DFT results

| formula | space group | case | theory | remark | result |
|---|---|---|---|---|---|
| zinc-blende SiGe | F$\bar{4}$3m, #216 | Si vacancy defect (Vac$_{Si}$), ordered alloy, total magnetic moment 2 μB for q = -2 and 1 μB for q = -3 | DD-r²SCAN + one-dimensional multiphonon theory with HSE06 coupling | the spin is unsure; such values missed their lab check badly, and real capture can be far faster | electron capture cross-section σ$_{n}$ at 300 K via direct multiphonon emission, defect charge q = -2 before capture 9.6e-19 cm² |
| 4H-carborundum | - | Mg-vacancy pair (Mg$_{Si}$–Vac$_{C}$), hexagonal (h) C site and quasicubic (k) Si site, spin moment 1 μB (q = -1) and 0 μB (q = -2), metastable at q = -1 | DD-r²SCAN + one-dimensional multiphonon theory with HSE06 coupling | such values missed their lab check badly, and real capture can be far faster | electron capture cross-section σ$_{n}$ at 300 K via direct multiphonon emission, defect charge q = -1 before capture 3.4e-16 cm² |
| β-trisilicon tetranitride | - | As dopant on a N site (As$_{N}$), 3-fold Si-coordinated N site, mean distance 1.74 Å, total magnetic moment 0 μB for q = 0 and 1 μB for q = -1 | DD-r²SCAN + one-dimensional multiphonon theory with HSE06 coupling | one charge is never the lowest (negative U); from an extrapolated curve; such values missed their lab check badly, and real capture can be far faster | electron capture cross-section σ$_{n}$ at 300 K via direct multiphonon emission, defect charge q = 0 before capture 7.3e-15 cm² |
| monoclinic hafnium dioxide | - | Ag dopant on a Hf site (Ag$_{Hf}$), M$_{tot}$ = 1 μ_B at q = -2, M$_{tot}$ = 0 μ_B at q = -3 | r²SCAN + one-dimensional multiphonon theory with HSE06 coupling | the host also self-traps holes; from an extrapolated curve; other routes probably dominate; such values missed their lab check badly, and real capture can be far faster | hole capture cross section by direct multiphonon emission at 300 K for the defect in charge state -3 3e-19 cm² |
| monoclinic zirconium oxide | P2$_{1}$/c, #14 | Zr vacancy defect (Vac$_{Zr}$), overall spin moment 1 μB when the defect charge is -1, 0 μB when it is -2, metastable arrangement when it is -1 | DD-r²SCAN + one-dimensional multiphonon theory with HSE06 coupling | one charge is never the lowest (negative U); depends on where the coupling is taken; such values missed their lab check badly, and real capture can be far faster | electron capture cross-section σ$_{n}$ at 300 K via direct multiphonon emission, defect charge q = -1 before capture 1.5e-24 cm² |
| alpha-gallium(III) nitride | - | N vacancy defect (Vac$_{N}$), M$_{tot}$ = 0 μ_B at q = +3, M$_{tot}$ = 1 μ_B at q = +2 | HISS + one-dimensional multiphonon theory with HSE06 coupling | one charge is never the lowest (negative U); from an extrapolated curve; other routes probably dominate; such values missed their lab check badly, and real capture can be far faster | electron capture cross-section σ$_{n}$ at 300 K via direct multiphonon emission, defect charge q = +3 before capture 1.9e-24 cm² |
| A-type lanthanum(III) oxide | - | O vacancy defect (Vac$_{O}$), O site in a shell of 6 La, mean radius 2.73 Å, charge states +2 and +1 with net moments of 0 μB and 1 μB respectively, the +2 state being metastable | HISS + one-dimensional multiphonon theory with HSE06 coupling | from an extrapolated curve; other routes probably dominate; depends on where the coupling is taken; such values missed their lab check badly, and real capture can be far faster | electron capture cross-section σ$_{n}$ at 300 K via direct multiphonon emission, defect charge q = +2 before capture 1.8e-18 cm² |
| β-gallia | C2/m, #12 | O vacancy defect (Vac$_{O}$), O site in a shell of 3 Ga, mean radius 1.91 Å, charge states +2 and +1 with net moments of 0 μB and 1 μB respectively, the +2 state being metastable | DD-r²SCAN + one-dimensional multiphonon theory with HSE06 coupling | one charge is never the lowest (negative U); one vibration describes it poorly; from an extrapolated curve; other routes probably dominate; near or past the s-wave limit, so it only shows fast capture; such values missed their lab check badly, and real capture can be far faster | electron capture cross-section σ$_{n}$ at 300 K via direct multiphonon emission, defect charge q = +2 before capture 3.6e-12 cm² |
| wurtzite zinc(II) oxide | - | vacancy-vacancy pair (Vac$_{O}$–Vac$_{O}$), M$_{tot}$ = 1 μ_B at q = +1, M$_{tot}$ = 0 μ_B at q = 0 | r²SCAN + one-dimensional multiphonon theory with HSE06 coupling | one charge is never the lowest (negative U); the pair isn't bound at some charges; other routes probably dominate; depends on where the coupling is taken; such values missed their lab check badly, and real capture can be far faster | hole capture cross section by direct multiphonon emission at 300 K for the defect in charge state 0 9.3e-17 cm² |
| α-quartz silicon dioxide | P3$_{2}$21, #154 | Re dopant on a Si site (Re$_{Si}$), overall spin moment 1 μB when the defect charge is 0, 2 μB when it is -1, metastable arrangement when it is -1 | HSE06 + one-dimensional multiphonon theory | from an extrapolated curve; other routes probably dominate; depends on where the coupling is taken; such values missed their lab check badly, and real capture can be far faster | electron capture cross-section σ$_{n}$ at 300 K via direct multiphonon emission, defect charge q = 0 before capture 3.7e-18 cm²; electron capture cross-section σ$_{n}$ at 150 K via direct multiphonon emission, defect charge q = 0 before capture 4e-18 cm²; electron capture cross-section σ$_{n}$ at 450 K via direct multiphonon emission, defect charge q = 0 before capture 3.6e-18 cm²; direct multiphonon rate coefficient for electron capture at T = 300 K into the defect with initial charge q = 0 6.2e-11 cm³/s; E$_{a}$ of the electron capture cross section around 300 K, defect initially in charge state 0 0.00 eV |
| zinc-blende gallium(III) arsenide | - | Pt dopant on a Ga site (Pt$_{Ga}$), M$_{tot}$ = 1 μ_B at q = 0, M$_{tot}$ = 0 μ_B at q = -1 | r²SCAN + one-dimensional multiphonon theory with HSE06 coupling | the spin is unsure; a lower electronic state was found; from an extrapolated curve; other routes probably dominate; such values missed their lab check badly, and real capture can be far faster | electron capture cross-section σ$_{n}$ at 300 K via direct multiphonon emission, defect charge q = 0 before capture 1.9e-21 cm²; hole capture cross section by direct multiphonon emission at 300 K for the defect in charge state -1 7.4e-18 cm² |
| indium gallium zinc oxide | P2/m, #10 | vacancy-vacancy pair (Vac$_{Ga}$–Vac$_{O}$), ordered cations, at the O site with nearest neighbours 2 Ga + 2 Zn (d$_{avg}$ = 1.99 Å), spin moment 1 μB in the 0 charge state and 0 μB in the -1 charge state | HSE06 + one-dimensional multiphonon theory | the carrier changes its orbital on the way; such values missed their lab check badly, and real capture can be far faster | electron capture cross-section σ$_{n}$ at 300 K via direct multiphonon emission, defect charge q = 0 before capture 4.8e-18 cm²; electron capture cross-section σ$_{n}$ at 150 K via direct multiphonon emission, defect charge q = 0 before capture 1.9e-18 cm²; electron capture cross-section σ$_{n}$ at 450 K via direct multiphonon emission, defect charge q = 0 before capture 8e-18 cm²; direct multiphonon rate coefficient for electron capture at T = 300 K into the defect with initial charge q = 0 1.1e-10 cm³/s; E$_{a}$ of the electron capture cross section around 300 K, defect initially in charge state 0 0.04 eV |